First-principles data

| compound | functional | remark | migration barrier of the pair of substitutional Cu and a vacancy on Rh sites [eV] |
|---|---|---|---|
| Cu diffusion in bulk Rh | DFT-r2SCAN | this method missed its lab check | 1.65 |